{"formula": "amorphous In-Zn mixed oxide with a molar In-to-Zn ratio of 1:3", "case": "In atom (bonded to 6 O; 2.68 Å from the defect) at interstitial H (charge -1; as H on metal; nearest metals Zn at 1.6 Å, Zn at 1.7 Å, In at 2.7 Å, Zn at 2.7 Å and In at 2.8 Å)", "xc": "r2SCAN meta-GGA", "remark": "such values missed their lab check, which had only other elements; a learned potential made the glass; usually not the lowest form at this charge", "¹¹⁵In nuclear quadrupole coupling constant (C_Q) [MHz]": 208, "EFG asymmetry parameter η": 0.17}
{"formula": "β-Si₃N₄(0001) slab terminated by 6.0 NH₂ and 6.0 NH per square nanometer of surface", "case": "O atom (in C3H9HfO3; bonded to C and Hf; one of 3 alike) of the adsorbed product of the step N-H* + Hf(OMe)4 → N-Hf(OMe)3* + MeOH, adsorbed at an areal density of 0.67/nm²", "xc": "HSE06 ΔSCF on r2SCAN+rVV10 geometries", "remark": "not checked against measurements; the product may have lower forms", "O 1s core-level shift (CLS) from the O with bonded neighbors C and Hf in an isolated Hf(OMe)4 molecule [eV]": -2.48}
{"formula": "an O vacancy with added N near the interface of amorphous Al2O3 on amorphous InGaZn4O7", "case": "0.2 Å into the amorphous Al2O3 from interface 1", "xc": "r2SCAN meta-GGA", "remark": "one site in one model; a metastable level in HSE06; the glass itself may hold the carrier; the same calculation in HSE06 missed its lab check", "(+1/0) charge transition level above the a-InGaZn₄O₇ VBM [eV]": 0.16, "(0/-1) charge transition level above the a-InGaZn₄O₇ VBM [eV]": 0.52}
{"formula": "MoOI₃* dissociation to MoOI₂* + I* at the (321) surface of molybdenum", "xc": "r2SCAN+rVV10//rev-vdW-DF2", "remark": "this method puts whole depositions too far uphill; a pose with a barely broken bond is lower; a bond is so stretched that an adsorbate may be little more than its pieces", "reaction energy for separately adsorbed reactants and products [eV]": -1.02}
{"formula": "Sb-doped monoclinic HfO₂ (P21/c) with Sb on 18.8% of cation sites and charge-compensating vacancies on 4.69% of O sites", "case": "fully relaxed Hf₂₆Sb₆O₆₁ supercell, one special quasi-random structure", "xc": "r2SCAN meta-GGA", "remark": "not checked against measurements", "ε_∞ (mean)": 4.82}
{"formula": "non-crystalline In–Ga–Zn oxide with [In]:[Ga]:[Zn] = 1:3:2", "case": "Ga atom (bonded to 4 O; 3.04 Å from the defect) at an O vacancy holding one H (charge +1; as H on metal; the missing O was bonded to 1 Ga and 3 Zn; nearest metals Ga at 1.7 Å, Zn at 2.1 Å, Zn at 2.1 Å, Zn at 2.3 Å and Ga at 3.0 Å)", "xc": "r2SCAN meta-GGA", "remark": "such values missed their lab check; a learned potential made the glass", "⁷¹Ga C_Q [MHz]": 15.6, "EFG asymmetry parameter η": 0.27}
{"formula": "amorphous In-Ga-Zn oxide (In:Ga:Zn = 4:2:3)", "case": "In atom (with a share of the trapped electrons; neighbours O at 2.07, 2.16, 2.19 and 2.23 Å; nearest metal In at 2.94 Å; 2.0 Å from the defect) at an O vacancy (charge 0; the missing O was bonded to 3 In; nearest metals In at 1.6 Å, In at 2.0 Å, In at 2.2 Å, Ga at 3.0 Å and Zn at 3.2 Å)", "xc": "LAK ΔSCF on r2SCAN geometries", "remark": "not checked against measurements; a learned potential made the glass", "In 3d core-level shift (CLS) from the mean In binding energy in the pristine film [eV]": -0.20}
{"formula": "baddeleyite-type HfO₂", "case": "V_O–W_Hf, most favourable atomic arrangement for each defect charge", "xc": "r2SCAN meta-GGA", "remark": "the supercell may bias an open shell's anisotropy; not checked against measurements", "change in formation energy per unit tensile biaxial strain in the (001) plane for charge state +1 with the Fermi level at the valence band maximum [meV/%]": 118, "dE_f/dε (uniaxial stress ∥ [100], tensile ε > 0, q = +1, E_F = E_VBM) [meV/%]": 59}
{"formula": "GaN", "case": "Cr_Ga center, net magnetization 3 μB (q = 0), 4 μB (q = -1)", "xc": "DD-r2SCAN", "remark": "such values missed their lab check", "reorganization energy in charge state 0, from the optimized geometry of charge state -1 [eV]": 0.74, "Huang–Rhys factor S for relaxation in charge state 0 from the geometry of charge state -1": 12, "effective vibrational quantum ħΩ at charge 0 along the generalized coordinate Q between charge states 0 and -1 [meV]": 59, "reorganization energy in charge state -1, from the optimized geometry of charge state 0 [eV]": 0.71, "Huang–Rhys factor S for relaxation in charge state -1 from the geometry of charge state 0": 12, "effective vibrational quantum ħΩ at charge -1 along the generalized coordinate Q between charge states 0 and -1 [meV]": 54}
{"formula": "the gas-phase reaction Sn(iPr)(NMe2)3 → Sn(NMe2)3 + iPr", "xc": "ωB97M(2)//PBE0-D3(BJ)", "bond dissociation energy at 298 K (as an enthalpy) [kJ mol⁻¹]": 240.6}
{"formula": "gas-phase ligand-exchange reaction Al(CH₃)₂Cl + Zn(C₂H₅)₂ → Al(C₂H₅)(CH₃)Cl + Zn(C₂H₅)(CH₃)", "xc": "ωB97X-D3(BJ)", "reaction entropy ΔS_r (298 K, 1 bar) [J/(mol K)]": 2.7, "zero-point energy difference (products minus reactants) [kJ mol⁻¹]": 0.2}
{"formula": "a-InGaZnO₄ at a low density of 4.75 g/cm³", "case": "Ga atom (bonded to 4 O; 2.92 Å from the defect) at interstitial H (charge +1; as a hydroxyl; nearest metals In at 2.8 Å, In at 2.8 Å, Ga at 2.8 Å, In at 2.9 Å and Ga at 2.9 Å)", "xc": "r2SCAN meta-GGA", "remark": "such values missed their lab check; a learned potential made the glass", "⁷¹Ga C_Q [MHz]": 14.2, "EFG asymmetry parameter η": 0.59}